Calculated properties

- Y2Pd4GaGe3 in P-4m2: DFT-r2SCAN Y 4d contribution to N(E_F) in states per eV per Y atom 0.75, Pd 4d contribution to N(E_F) in states per eV per Pd atom 0.30, Ga 4s contribution to N(E_F) in states per eV per Ga atom 0.040, Ga 4p contribution to N(E_F) in states per eV per Ga atom 0.36, Ge 4s contribution to N(E_F) in states per eV per Ge atom 0.030, Ge 4p contribution to N(E_F) in states per eV per Ge atom 0.46
- monoclinic Ni3SnSb5 in P2/m: DFT-r2SCAN Ni 3d contribution to N(E_F) in states per eV per Ni atom 0.33, Sn 5s contribution to N(E_F) in states per eV per Sn atom 0.052, Sn 5p contribution to N(E_F) in states per eV per Sn atom 0.25, Sb 5s contribution to N(E_F) in states per eV per Sb atom 0.050, Sb 5p contribution to N(E_F) in states per eV per Sb atom 0.31
- tetragonal Hf3Fe2Ru in P4/mmm: DFT-r2SCAN Hf 5d contribution to N(E_F) in states per eV per Hf atom 0.16, Fe 3d contribution to N(E_F) in states per eV per Fe atom 0.23, Ru 4d contribution to N(E_F) in states per eV per Ru atom 0.069
- pyrite-type PdN2: DFT-r2SCAN Pd 4d contribution to N(E_F) in states per eV per Pd atom 0.059, N 2p contribution to N(E_F) in states per eV per N atom 0.021